Computed values

| crystal | case | theory | remark | reaction energy for infinitely separated reactants and products [eV] |
|---|---|---|---|---|
| near-interface Si dangling bond backed by three Si, HfSiO$_{4}$ on Si(001) | 0.6 Å into the Si from interface 1, the upper (001) face of Si against HfSiO4, total charge 0, reaction: Si• + HF → Si-F + H | RPBE | one path at one site in one model; not checked against measurements | 0.76 |
| threefold-coordinated Si atom bonded to two Si and one O, close to the Al$_{2}$O$_{3}$/Si(001) interface | 0.6 Å into the Si from interface 2, the lower (001) face of Si against Al2O3, total charge 0, reaction: Si• + H2 → Si-H + H | HSE06 | one path at one site in one model; this method missed its lab check | 1.04 |
| germanium dangling bond with two Si back-bonds and one Ge back-bond near the SiO$_{2}$/Si$_{0.5}$Ge$_{0.5}$(001) interface, Si$_{0.5}$Ge$_{0.5}$ relaxed | 1.4 Å into the Si0.5Ge0.5 from interface 1, total charge 0, reaction: Ge• + HF → Ge-F + H | HISS | one path at one site in one model; not checked against measurements | 1.33 |